Simulation summary

According to HSE06, monoclinic O7Sb2Zn2 in #12 has a computed min. direct gap of 3.614 eV and a hole eff. mass (directional harmonic avg.) of 2.740 m_e. According to PBEsol, rhombohedral Cd3Se3Te2Zn2 in #160 (remark: doubtful: the gap is so narrow that the bands may be crossed or inverted) has a computed min. direct gap of 0.062 eV. According to QSGW, SrSnTeO6 in P312 has a computed min. direct gap of 6.551 eV. At the LAK level, monoclinic O4PtSi2 in #14 (-3% uniaxial strain along [100], other dimensions held) shows a computed min. direct gap of 1.503 eV.